Calculated properties

## homogeneous gas reaction in which TiH2Br2 and AlH3 swap ligands to yield TiH3Br and AlH2Br
ωB97M-V//ωB97X-D3(BJ) results
remark: not checked against measurements
enthalpy of reaction at 298 K: 39.0 kJ/mol
ΔG_r at 1 bar and 100 °C: 34.9 kJ/mol
ΔG_r at 1 bar and 200 °C: 33.4 kJ/mol
ΔG_r at 1 bar and 300 °C: 31.9 kJ/mol
ΔG_r at 1 bar and 400 °C: 30.2 kJ/mol